Calculated properties

ZrPt4Hg2Au2 (Imm2)
functional: DFT-PBEsol
remark: doubtful: the cell and its end members may not have kept one structure
energy of mixing from ZrPt4Au4 and ZrPt4Hg4 in the I4/mmm structure: -1.423 meV/atom

Mg2SeTe (R3m), (11-20) surface, 19.7 Å film
functional: DFT-r2SCAN
surface energy: 0.39 J/m²

MgCdZn₆O₈ (No. 156), Mg_Zn× center (site 1 of 2), relative to the pure elements, supercell of 32 atoms
functional: MACE-MPA-0 (machine-learned potential)
formation energy: -2.39 eV

Ca2Rh3CuSb4 (P-4m2), neutral Sb vacancy (site 2 of 3), 30-atom cell
functional: DFT-HSE06
density of states within about 0.4 eV of the Fermi level: 0.443 states/eV per atom